Simulation summary

Q: What does HSE06 give for a Ge vacancy near the GeO<sub>2</sub>/Ge(001) interface (0.1 Å into the amorphous GeO2 from interface 2, at a site bonded to 1 Ge + 3 O) (remark: one site in one model; one charge is only metastable; the defect moves or rebonds away from this site; includes a wider rearrangement of the stack; this method missed its lab check)?
A: The trap energy E<sub>T</sub> − E<sub>V</sub> for the 0/-2 transition, with respect to the a-GeO<sub>2</sub> valence band is 4.45 eV and the trap depth below the conduction band of amorphous GeO<sub>2</sub>, 0/-2 transition is 0.73 eV.